Simulation summary

free-standing (001) slab of tetragonal (P42/nmc) ZrO2 with 2 cation layers, indexed on a 3.6 × 3.6 × 5.2 Å cell, with 2 H2O taken up on each face per 26 Å² cell / LDA on r2SCAN+rVV10 geometries (remark: the same calculation in r2SCAN+rVV10 missed its lab check; it may have no barrier to the lower form; only metastable) / surface energy γ (mean of both faces, relative to the crystal and free H2O at 0 K): -0.49 J m⁻²
beta-silicon carbide, Cr(Si) defect, 3C polytype, charge +1, spin 1/2, about D2d symmetry, nucleus: C with 4 Si at 1.88 to 1.89 Å, 3.62 Å from the atom with the most spin, mean of 8 alike / HSE06 hybrid DFT / ¹³C Fermi contact term a: 0.60 MHz / ¹³C anisotropic hyperfine parameter b (A∥ = a + 2b): 0.50 MHz / atomic spin population (Voronoi partitioning): 0.000 electrons
glassy HfOF2, reaction Hf* + 4 F* + 2 Hacac(g) → Hf vacancy + HfF2(acac)2(g) + 2 HF(g) at a top Hf atom (originally bonded to 6 F), 1.39 nm² cell / ωB97M-V//r2SCAN+rVV10 (remark: r2SCAN+rVV10 missed its lab check on which materials etch; one site of one small amorphous model) / net reaction energy per atom removed: 2.30 eV
diamond cubic silicon, Pt(Si)-S(Si) pair, charge 0, spin 1, about C3v symmetry, nucleus: Si with 4 Si at 2.35 to 2.36 Å, 5.81 Å from the atom with the most spin, mean of 3 alike / PBEsol on HSE06 geometries (remark: the ground state is unsure; a mean over unlike nuclei or directions; not a gapped ground state in this method; sensitive to the k-mesh; the isotropic part lacks core polarization) / ²⁹Si isotropic hyperfine coupling constant: -6.16 MHz / anisotropic HF interaction constant b for ²⁹Si (defined by A∥ = a + 2b): -0.25 MHz
reaction Ru(C2H5)Cp(CO)2* → Ru(cyclo[CCHCHCHCH])(C2H5)(CO)2* + H* on Ru(10-15) precovered with 4.1 C2H5 per nm², 1.69 nm² cell / RPBE//rev-vdW-DF2 (remark: the barrier may be far too high, as the path may not begin at the reactant's lowest pose; any barrier to entering the layer is left out) / apparent activation barrier, referenced to the gas-phase reactant: 2.59 eV
isolated Mn adatom on graphene under 1.5% biaxial tensile strain / transition-state theory on r2SCAN+rVV10 (remark: this method missed its lab check on barriers) / hopping rate per path in the easiest direction at 25 °C: 2.6e+10 s⁻¹ / hopping rate per path in the easiest direction at 100 °C: 7e+10 s⁻¹
α-cristobalite SiO2(101) with 4.9 single silanols per nm², band of the symmetric O-C stretch of CH bonded to two O (one mode per cell) at the reacting site after the step O-Ru(C5H5)* + HCOOH → O-Ru(O2CH)* + CpH (earlier: RuCp2 binds at O-H and loses Cp as CpH), 1.6 nm² cell / DFT (PBEsol) (remark: such values missed their lab check in r2SCAN+rVV10; the product may have lower forms) / harmonic vibrational wavenumber ν̃: 1325 cm-1
(Ca, Zr)-codoped w-AlN with Ca on 16.7% and Zr on 16.7% of cation sites, (0001) film at 0% biaxial strain, one quasi-random Al32Ca8Zr8N48 cell, lowest unconstrained path found for polarization reversal in 48 formula units / r2SCAN+rVV10 / V/N_cation at the transition state: 24.94 Å3 / transition-state c/a ratio: 1.594 / calculated band gap (at the transition state): 2.27 eV
monoclinic HfO2(001) between Ti3AlC(001) electrodes, C atom (bonded to 5 Ti at 2.00 to 2.11 Å; 2.0 Å from the defect's centre; 2.2 Å into the electrode from the electrode's other outer plane) at a Ti vacancy (4.1 Å into the electrode from the electrode's outer plane) in a stack / LAK ΔSCF on r2SCAN geometries (remark: atoms' shifts narrowly missed their lab check; one small model of the interface; the stack's own moments are left out) / C 1s BE (vs. E_F, calibrated to one measured line): 281.55 eV / ΔE_B(C 1s) relative to the electrode-interior average without the defect: -0.45 eV
reaction of VCl4 with CH3OH to form V(CH3O)Cl3 and HCl in the gas phase / r2SCAN-D4//ωB97X-D3(BJ) (remark: the same calculation in ωB97M-V missed its lab check on transition metals' reaction enthalpies) / enthalpy of reaction at 298 K: -21.4 kJ mol⁻¹
decomposition of HCHO* into CH2* and O* over Rh(111) with MeCp preadsorbed at 1.9 × 10¹⁴ cm⁻², 1.57 nm² cell / harmonic transition-state theory on rev-vdW-DF2 (remark: this method missed its lab check on clean surfaces' barriers) / log₁₀ of the forward rate constant k_f (s⁻¹) at 200 °C: 2.6 / log₁₀ of the forward rate constant k_f (s⁻¹) at 300 °C: 4.5 / log₁₀ of the forward rate constant k_f (s⁻¹) at 400 °C: 5.8 / log10 of the backward rate constant in site⁻¹ s⁻¹ at 300 °C and unit coverages: 1.0
diamond-cubic germanium, V(Ge)-V(Ge) pair, net spin 1 μB at charge -1 and 2 μB at charge -2 / DD-r2SCAN (remark: the spin is unsure; a lower electronic state was found; less sure for a partly filled level; depends on the cell's size; such values missed their lab check) / lattice relaxation energy in charge state -1, starting from the relaxed structure of charge state -2: 0.02 eV / Huang–Rhys factor in charge state -1, starting from the geometry of charge state -2: 1.5 / effective phonon energy at charge -1, -1/-2 configuration coordinate: 10 meV / lattice relaxation energy in charge state -2, starting from the relaxed structure of charge state -1: 0.02 eV / Huang–Rhys factor in charge state -2, starting from the geometry of charge state -1: 1.7 / effective phonon energy at charge -2, -1/-2 configuration coordinate: 11 meV
Si0.5Ge0.5(100)-(2×1), with one F on each dimer atom, etch step F2(g) → F (on a further Si) + F (on the site's neighbour Ge and a further Ge), with the surface's Ge-Ge parted (the first reaction of F2 near the Si-Ge back bond of (*Ge)2(*GeF)SiF), at a site with one Si that starts bonded to F at 1.59, Ge at 2.38, Ge at 2.39 and Ge at 2.46 Å, 1.22 nm² cell / rev-vdW-DF2//r2SCAN+rVV10 (remark: r2SCAN+rVV10 missed its lab check on barriers; another bond may react more easily; one random arrangement of the alloy) / E_act (adsorbed reactants → TS): 0.02 eV / saddle-point energy relative to the separated-reactant asymptote: -0.14 eV / backward barrier: 5.01 eV / overall forward barrier (maximum energy rise between any two states in reaction order): 0.02 eV
zinc-blende GaP (F-43m), Cd on Ga's site next to O on P's site, charge -1, spin 1/2, about C3v symmetry, nucleus: Ga with 4 P at 2.36 to 2.38 Å, 4.0 Å from the atom with the most spin, mean of 6 alike / HSE06 hybrid DFT (remark: this charge is never the stable one; probably depends on the cell's size) / atomic spin population (Voronoi partitioning): 0.016 electrons / s-projected spin magnetization within the atom's PAW sphere: 0.007 electrons / p-orbital spin population in the atom's PAW sphere: 0.006 electrons / d-projected spin magnetization within the atom's PAW sphere: 0.002 electrons
tantalum hemicarbide (P-3m1, trigonal), Pd(i) defect / r2SCAN meta-GGA / Bader charge on Pd: -1.56 e / Pd site moment, m(Pd): 0 Bohr magnetons / V_rel: 19.8 Å3 / closest Pd-Ta contact: 2.31 Å
amorphous InGaZnO4 (cooled at 3 K/ps), random O atom, defect-free / LAK with a full core hole on r2SCAN geometries (remark: such values missed their lab check; a learned potential made the glass) / spectral centre of mass of the O K-edge absorption (528 to 548 eV, 1 eV smearing, calibrated using the measured peak of ZnO, maximum among 64 sites): 539.11 eV / site-to-site scatter of the normalized first moment of the O K-edge absorption spectrum (1σ, 64 sites): 0.27 eV / site-averaged O K-edge NEXAFS centroid for the 8 atoms with a first coordination shell of 2 Ga and 1 Zn (528–548 eV window, 1 eV broadening, calibrated to the experimental peak position of ZnO): 538.75 eV / site-averaged O K-edge NEXAFS centroid for the 3 atoms with a first coordination shell of 1 Ga and 3 Zn (528–548 eV window, 1 eV broadening, calibrated to the experimental peak position of ZnO): 538.39 eV / site-averaged O K-edge NEXAFS centroid for the 5 atoms with a first coordination shell of 2 In and 1 Ga (528–548 eV window, 1 eV broadening, calibrated to the experimental peak position of ZnO): 538.43 eV
In-Ga-Zn oxide (amorphous, 2:1:3 metal atomic ratio), O atom (bonded to 1 In, 1 Ga and 1 Zn at 1.82 to 2.08 Å), defect-free, quenched sample 4 / r2SCAN with semicore states (remark: such values missed their lab check; a learned potential made the glass) / ¹⁷O quadrupole coupling C_Q (eQV_zz/h): 4.82 MHz
bare (111)-oriented copper surface, surface Cu atom (bonded to 9 Cu, and to C of the adsorbate; 0.1 Å above the adsorbate-free surface's top heavy atom; one of 2 alike) beside intact adsorbed CF2, coverage 1.14 per nm² / r2SCAN+rVV10 / min. Cu-Cu bond distance: 2.50 Å / maximum Cu–Cu bond length: 2.58 Å / substrate–adsorbate bond distance d(Cu–C): 1.99 Å
Ru2Al3 (I4/mmm, tetragonal), freestanding 2.86 nm thick membrane with (001) surface orientation, made, 20 atomic layers, both faces Al-terminated and cut 1.26 Å above the next Ru layer, 300 K, current along [010] / PBEsol on rescaled r2SCAN geometries (remark: not checked against measurements) / conductance per unit width in the ballistic limit: 18.0 G₀/nm / G_ballistic/A: 0.490 ×10¹⁵ S/m² / ballistic conductance per area normalized to the bulk value: 0.994 / σ/σ_bulk (same constant τ): 1.01
hydroxylated monoclinic HfO2(-111), with 2.3 terminal OH and 2.3 bridging OH per nm², band of the C-C stretch of CH bonded to two C and Hf (mixed with the bend of CH bonded to two C and Hf; the higher in wavenumber of 2 such; 4 modes per cell) at the reacting site after the step O-H* + HfCp2Cl2 → O-Hf(C5H5)2Cl* + HCl, 1.3 nm² cell / r2SCAN+rVV10 (remark: such values missed their lab check in r2SCAN+rVV10; the product may have lower forms) / ω_harm (lowest mode of the band): 1390 cm-1 / highest harmonic normal-mode frequency within the band: 1397 cm-1
diffusion of the interstitial H in bulk C54 TiSi2 / RPBE (remark: the same calculation in r2SCAN missed its lab check) / migration barrier E_m: 0.38 eV
CH3N(CH2)CH2CH2N(CH3)CH3(a) → CH3N(CH)CH2CH2N(CH3)CH3(a) + H(a) on the Al-terminated (10-11) face of Ni2Al3 / rev-vdW-DF2 (remark: this method missed its lab check; the barrier may be too low, as DFT didn't follow the whole path) / reaction barrier measured from the adsorbed reactant: 1.22 eV
In-Ga-Zn oxide (amorphous, 1:4:1 metal atomic ratio), Ga atom (with a share of the trapped electrons; neighbours O at 1.91, 1.93 and 1.94 Å; nearest metal Ga at 2.52 Å; 1.52 Å from the defect) at an O vacancy (charge 0; the missing O was bonded to 2 Ga and 1 Zn; nearest metals Ga at 1.5 Å, Ga at 1.6 Å, Zn at 2.7 Å, Ga at 3.0 Å and Ga at 3.5 Å) / HSE06 on r2SCAN geometries (remark: such values missed their lab check; a learned potential made the glass) / ⁷¹Ga C_Q: 36.1 MHz / asymmetry parameter η of the electric field gradient tensor: 0.31
wurtzite gallium nitride, Li(Ga)-Sc(Ga) pair, net spin 3 μB at charge +1 and 2 μB at charge 0 / DD-r2SCAN (remark: the same atoms are lower as another defect; the spin is unsure; the carrier changes its orbital on the way; from an extrapolated curve; such barriers missed their lab check, and real ones can be far lower) / classical hole capture barrier at charge 0 from the configuration coordinate diagram: 0.04 eV / hole capture barrier from Marcus theory (initial charge state 0): 0.04 eV